Formula	Symmetry	Theory	Magnetic moment per atom [μ_B/atom]
AgCrCs$_{4}$As$_{3}$	P2$_{1}$/m	r²SCAN	0.00
ZnAl2Te4	I-4	r²SCAN	0.00
AgAsSeS	Pc	r²SCAN	0.00
HgMg$_{3}$Li$_{4}$As$_{4}$	P$\bar{4}$3m	GGA-PBEsol	0.00
TcTiLi$_{4}$O$_{6}$	C2	r²SCAN	0.00
ReFeO$_{4}$	Immm	r²SCAN	0.67
RuNi$_{3}$Zn$_{2}$O$_{8}$	R$\bar{3}$m	r²SCAN	0.14
TlBS$_{3}$	P2$_{1}$/c	GGA-PBE	0.00
Mo$_{3}$Y$_{2}$O$_{12}$	R32	GGA-PBE	0.00
Nb$_{2}$SiB	R$\bar{3}$m	GGA-PBE	0.00
tetragonal NaBH$_{4}$	P4$_{2}$/nmc	r²SCAN+rVV10	0.00
OsLiK$_{2}$O$_{6}$	Fmm2	r²SCAN	0.00
vacancy-ordered double perovskite PbCs$_{2}$Cl$_{6}$	-	r²SCAN+U	0.00
Lu$_{2}$TeO$_{6}$	P2$_{1}$2$_{1}$2	HSE	0.00
Ta4Pt5Si4	I4/m	GGA-PBE	0.00
InRhCa	Pnma	GGA-PBE	0.00